| Formula | Space group | Functional | Spectral position of the reflectivity minimum [nm] | Reflectance at the dip minimum [%] |
|---|---|---|---|---|
| Mo1 Nb4 Ru3 | Pmmm, no. 47 | DFT-r2SCAN | 740 | 58 |
| V4Cr3Ni | Pmmm | DFT-r2SCAN | 660 | 51 |
| Cu1 Ir1 Ti2 | P4/mmm, no. 123 | DFT-r2SCAN | 440 | 43 |
| Hf3 Ru4 Sb1 | R3̄m, no. 166 | DFT-r2SCAN | 560 | 48 |
| La2Pd4AgP3 | P-4m2 | DFT-r2SCAN | 550 | 40 |
| Ag1 Al1 Ga1 | P3m1, no. 156 | DFT-r2SCAN | 520 | 76 |
| C1 Mg2 Y3 | Cmmm, no. 65 | DFT-r2SCAN | 450 | 40 |
| Ba2RhPt | R3m | r²SCAN+rVV10 | 570 | 41 |
| HfNiZn11 | C2/m | DFT-r2SCAN | 480 | 53 |
| CsCd4As3 | R-3m | r²SCAN+rVV10 | 560 | 32 |
| Y2PdSi3 | Fmmm | DFT-r2SCAN | 470 | 43 |
| CoGa5 | I4/mcm | DFT-r2SCAN | 480 | 62 |